Computed values

* BaO₆SrTi₂ (space group Amm2), +1.5% uniaxial strain along [010]: PET-OMAD-S (machine-learned potential) volume per atom 12.3 Å3/atom
* BaCaSb4O12 (space group P-31m): HSE06@PBE computed smallest valence-to-conduction band gap at the same k-point 4.830 eV
* Fe₂ILiO₆ (space group P3̄1m): r²SCAN net magnetization 0.00 μB per atom
* geikielite (MgTiO3) (space group R-3): WC computed band-gap energy 3.53 eV [lab value: band gap = 3.7 eV (geikielite)]
* Sn3S4Se2 (space group Cm), -2.25% biaxial strain in the (001) plane: PET-OMAD-S+D3(BJ) (machine-learned potential) volume per atom 21.5 Å3/atom
* CdSeSiTe₂ (space group R3m), -1.2% biaxial strain in the (0001) plane: rVV10 a-axis length 3.851 Å, cell parameter along the c axis 31.29 Å, mass per unit volume 5.883 g/cm^3, nearest-neighbor distance averaged over all atoms 2.808 Å, shortest Se–neighbor distance in the first coordination shell 2.747 Å, maximum first-shell bond length around selenium 2.919 Å
* LiNbO2 (space group P63/mmc), -0.5% biaxial strain in the (0001) plane: PBE strain along the (0001) plane normal 0.160 %
* Al₅AsN₂P₂ (space group I4̄m2): BLYP DOS near EF (about ±0.2 eV) 0.040 states/eV per atom